Calculated properties

Al₃BC (space group No. 194)
functional: DFT (r2SCAN)
mean longitudinal polar phonon: 46 meV

O1-NiO2 (space group P-3m1)
functional: r2SCAN+U+rVV10 and r2SCAN+U
mean longitudinal polar phonon: 85 meV

NaHoSe₂ (space group No. 166)
functional: r2SCAN+rVV10 and r2SCAN
mean longitudinal polar phonon: 27 meV

LaCoSeO₆ (space group No. 149)
functional: r2SCAN+U
mean longitudinal polar phonon: 53 meV